r²SCAN+rVV10 run on dimerized Ge(100)-(2×1) with one terminal Ge-F bond per dimer atom, etch step (*Ge)2(*GeF)GeF + HF(g) → (*Ge)(*GeF)GeF2 + *GeH (HF breaking the Ge-Ge back bond), 1.28 nm² surface cell finished: interatomic distance between the newly bonded Ge and F atoms in the product = 1.73 Å, interatomic distance between the newly bonded Ge and H atoms in the product = 1.53 Å
r²SCAN+rVV10 run on Si0.5Ge0.5(100)-(2×1), with one H on each dimer atom, etch step (*Si)2(*SiH)GeH + HF(g) → (*Si)(*SiH)GeHF + *SiH (HF breaking the Ge-Si back bond), at a site where one Ge atom starts bonded to H at 1.54, Si at 2.40, Si at 2.41, Si at 2.44 Å, 1.22 nm² cell (remark: one random arrangement of the alloy) finished: new germanium–fluorine bond length in the product = 1.76 Å, new silicon–hydrogen bond length in the product = 1.48 Å